- In2GaPSb2 (I-4m2): PBEsol frequency of the lowest Γ-point optical mode (negative values denote imaginary frequencies) 41.33 cm⁻¹
- monoclinic AuAlSe2 (C2/c, No. 15): r2SCAN density 7.134 g/cm3, nearest-neighbor distance averaged over all atoms 2.455 Å, a-axis lattice constant 15.26 Å, b lattice parameter 3.775 Å, c-axis length 6.477 Å, conventional unit cell angle β 107.7 degrees
- tetragonal Fe2RuGa3 (P4/mmm, No. 123): AM05 density of electronic states g(E) within roughly 0.2 eV on either side of the Fermi level 0.996 states/eV per atom, spin polarisation near the Fermi level -55.04 %, highest spin moment of any atom 0.856 μ_B
- tetragonal Be2CdHgTe4 (I-4, No. 82): PET-OMat-S+D3(BJ) (machine-learned potential) (remark: without LO-TO splitting) top zone-centre optical mode 475 cm⁻¹
- tetragonal Ti2N2O (I4/mmm, No. 139): PET-MAD-S 1.6 (machine-learned potential) frequency of the lowest Γ-point optical mode (negative values denote imaginary frequencies) 198.0 cm⁻¹, average lattice thermal conductivity at 300 K 23.50 W/m-K, κph(300 K) perpendicular to the c axis 23.44 W/m-K, lattice thermal conductivity κL along c at 300 K 23.62 W/m-K, orientation-averaged phonon thermal conductivity at 300 K for isotopically pure material 23.67 W/m-K
- tetragonal AgLaF4 (P4/mmm, No. 123): PBEsol static dielectric constant ε0 10.3
- Zr3HfCu2 (P4/mmm): PBEsol bulk modulus K 118 GPa
- orthorhombic SrMg2Cu2 (Fmmm, No. 69): MS0 mean atomic volume 22.1 Å³/atom
- tetragonal Hf4CO3 (P4/mmm, No. 123): LAK density of electronic states g(E) within roughly 0.2 eV on either side of the Fermi level 0.403 states/eV per atom
- rhombohedral CsLaIn2I6 (R3, No. 146): LDA (VWN) direction-averaged hole mass mh (harmonic mean) 0.679 m_e
- MoCo2Au2 (P-3m1): SevenNet-l3i5 (machine-learned potential) elastic stiffness c44 36.50 GPa, Poisson's ratio νH in the Hill approximation 0.396, polycrystalline longitudinal sound velocity 4.301 km/s, polycrystalline shear wave velocity 1.786 km/s, elastic Debye temperature θD 244.3 K
- orthorhombic V3C (Cmcm, No. 63): vdW-DF2 E_f -0.28 eV per atom
- CoB (P63/mmc), on the lattice of IrB: r2SCAN nearest-neighbor distance averaged over all atoms 2.121 Å, ⟨dNN⟩ (Co site, 6-fold coordination) 2.245 Å
- tetragonal Au4ZrS4 (I-42m, No. 121): LDA mean atomic volume 21.2 Å³/atom
- orthorhombic Rb3InI4 (Cmmm, No. 65): PBEsol frequency of the lowest Γ-point optical mode (negative values denote imaginary frequencies) 20.38 cm⁻¹, ε∞ (isotropic average) 3.550, isotropically averaged refractive index n(λ → ∞) 1.884
- wurtzite beryllium oxide (P63mc, No. 186), (10-10) in-plane biaxial strain of -2%: PBEsol strain-induced change in total energy 9.079 meV atom⁻¹, mean biaxial stress (tension positive) -10.43 GPa
- hexagonal BaCuSn (P-6m2, No. 187), at the lattice parameters of BaAuSn: HSE06 calculated VBM–CBM gap 0.00 eV
- orthorhombic Ir3Zn (Pmmm, No. 47): r2SCAN resistivity ρ at 300 K 14.8 μΩ cm
- tetragonal ZrAuGe2 (P4/nmm, No. 129): r2SCAN E_f -0.43 eV per atom
- tetragonal LaSi2NbO8 (I-4, No. 82): LDA (remark: doubtful: it includes the strain energy of another functional's geometry) E_f -3.18 eV per atom
- Ta2CrFe (Fm-3m), +2% biaxial strain in the (001) plane: HSE06 frequency of the lowest Γ-point optical mode (negative values denote imaginary frequencies) 157.2 cm⁻¹
- Cu4SnGeS6 (Cm): r2SCAN (remark: without LO-TO splitting) top zone-centre optical mode 378 cm⁻¹
- cubic Ba2InPO6 (Fm-3m, No. 225): SevenNet-0 (machine-learned potential) VRH shear modulus G 78.90 GPa, Hill-averaged Young's modulus 198.2 GPa, elastic stiffness c11 204.5 GPa, elastic stiffness c12 100.6 GPa, elastic stiffness c44 104.4 GPa, Poisson's ratio νH in the Hill approximation 0.256
- orthorhombic cobalt digermanide (Pnnm, No. 58): PBEsol+DMFT maximum PM-phase persistent d-shell moment 0.182 μ_B, largest unscreened (instantaneous) d-shell local moment 1.367 μ_B, quasiparticle mass enhancement factor m*/mb 1.272
- RuPtCuAl3 (Amm2): r2SCAN density of electronic states g(E) within roughly 0.2 eV on either side of the Fermi level 0.469 states/eV per atom, directionally averaged bare plasma frequency 4.774 eV, product of resistivity and electron mean free path, averaged over directions 11.37 10⁻¹⁶ Ω m²
- rhombohedral ScGaZnO4 (R3m, No. 160), (0001) in-plane biaxial strain of +1.5%: r2SCAN strain perpendicular to the (0001) plane -1.400 %
- hexagonal SrLi2 (P6/mmm, No. 191): HSE06 frequency of the lowest Γ-point optical mode (negative values denote imaginary frequencies) 121.7 cm⁻¹
- orthorhombic MnPd3O6 (Cmmm, No. 65): HISS (remark: doubtful) calculated VBM–CBM gap 1.64 eV
- trigonal SnCSi (P-3m1, No. 164): r2SCAN mean atomic volume 17.4 Å³/atom
- orthorhombic Zr2CuAl (Pmmm, No. 47): SCAN density of electronic states g(E) within roughly 0.2 eV on either side of the Fermi level 0.662 states/eV per atom, mean Fermi speed 4.729 10⁵ m/s
- CsRb2Br3 (P-3m1): PBEsol mean atomic volume 42.2 Å³/atom
- cubic Si4GeC3 (P-43m, No. 215), (001) in-plane biaxial strain of -1.6%: PET-MAD-S 1.6 (machine-learned potential) frequency of the lowest Γ-point optical mode (negative values denote imaginary frequencies) 230.6 cm⁻¹